When the (10-10) surface of Sr6RhSb2 (P-62m) (22.5 Å film) is calculated with HSE06 hybrid DFT, the electron work function is 2.40 eV.

When a (010)-oriented Sr2MgPt2Sn3 surface (Cm) (11.1 Å thick film) is calculated with vdW-DF3-opt1, the electron work function is 3.91 eV.

When a (101)-oriented Hf5RhSb2 surface (I4/mcm) (9.8 Å thick film) is calculated with r2SCAN meta-GGA, the electron work function is 3.71 eV.

When a (100)-oriented PtNi4Cu4 surface (I4/mmm) (7.6 Å thick film) is calculated with DFT (PBEsol), the electron work function is 4.51 eV.

When a (10-11)-oriented copper germanide surface (P63/mmc) (12.2 Å thick film) is calculated with r2SCAN+rVV10, the electron work function is 4.57 eV. Measurements on Cu3Ge (Pmmn) find a work function of 4.47 eV (epitaxial film on sapphire, average value, Kelvin probe force microscopy).

We ran DFT (PBEsol) on a (001)-oriented Al5S8 surface (F-43m) (4.9 Å thick film) and found that its electron work function is 6.18 eV.

When a (101)-oriented Hf2Ni surface (I4/mcm) (10.0 Å thick film) is calculated with r2SCAN meta-GGA, the electron work function is 3.67 eV.

We ran r2SCAN meta-GGA on the (100) surface of MnAl3 (P42/mnm) (15.5 Å film) and found that its electron work function is 3.72 eV.

When a (001)-oriented Mg3PdZn surface (C2/m) (11.3 Å thick film) is calculated with r2SCAN+SOC, the electron work function is 3.71 eV.

When a (110)-oriented CaScSe2 surface (P4/mmm) (8.4 Å thick film) is calculated with r2SCAN meta-GGA, the electron work function is 2.50 eV.

When Br at the Se position (next to 2 Ti and 1 Zr) in a sheet of ordered Hf0.25Zr0.25Ti0.5Se2 (sublattice concentration 1/32) is calculated with GAM, the electron work function is 5.06 eV.

When the (10-10) surface of AgCuNiSn (R-3m) (6.3 Å film) is calculated with DFT (PBEsol), the electron work function is 4.56 eV.

When a (110)-oriented RuPtNi2Al4 surface (P4mm) (10.6 Å thick film) is calculated with SCAN+rVV10, the electron work function is 4.97 eV.

When a (100)-oriented Ag4Al3 surface (Immm) (7.6 Å thick film) is calculated with PBEsol+D3(BJ), the electron work function is 4.31 eV.

We ran HSE06 hybrid DFT on the (11-20) surface of YHfPt4Ga2 (P-6m2) (4.3 Å film) and found that its electron work function is 4.22 eV.

When the (100) surface of Li2HgHF6 (C2/m) (8.4 Å film) is calculated with HSE06 hybrid DFT, the electron work function is 8.16 eV.

When a (10-10)-oriented LaAg2Zn surface (R-3m) (7.9 Å thick film) is calculated with DFT-LDA (remark: doubtful: the cells may differ in a second way, such as a distortion that only some of them made, so their differences needn't come from the stated change), the electron work function is 3.65 eV.

We ran r2SCAN+rVV10 on a (100)-oriented BaPd2P4 surface (I4/mmm) (3.4 Å thick film) and found that its electron work function is 4.70 eV.

When a two-dimensional structure of NbSeTe (R3m) (3L) is calculated with HSE06+D3(BJ) (remark: doubtful), the electron work function is 5.50 eV.

When a (10-10)-oriented Y2Fe3Al surface (P63/mmc) (8.9 Å thick film) is calculated with vdW-DF2, the electron work function is 3.40 eV.

When the (100) surface of Yb3Co (Pnma) (10.7 Å film) is calculated with DFT (PBEsol), the electron work function is 2.89 eV.

We ran WC on a (110)-oriented Ti2Ag5 surface (I4/mmm) (4.1 Å thick film) and found that its electron work function is 3.98 eV.

We ran r2SCAN meta-GGA on a (100)-oriented Au8ZnAl2 surface (P-1) (9.0 Å thick film) (remark: doubtful: the cells may differ in a second way, such as a distortion that only some of them made, so their differences needn't come from the stated change) and found that its electron work function is 4.64 eV.

When Sb at the Te position in a sheet of ordered Hf0.5Zr0.5STe (8.33% Sb-doped) is calculated with HSE06 hybrid DFT (remark: doubtful), the electron work function is 5.06 eV.